According to r2SCAN+rVV10, an isolated slab with 8 metal-atom layers built from bulk P42/nmc HfO2 in the (100) orientation (1 O replaced with 1 NH per face per 37 Å² surface unit cell, indices based on a 3.6 × 3.6 × 5.2 Å unit cell) (remark: not checked against measurements; it may have no barrier to the lower form; only metastable) has a surface stress along the cell's 5.16 Å edge (positive if tensile) of 1.82 N/m, a surface stress perpendicular to the cell's 5.16 Å edge (positive if tensile) of 7.54 N/m and a magnitude of the shear surface stress along the cell's 5.16 Å edge of 0.20 N/m.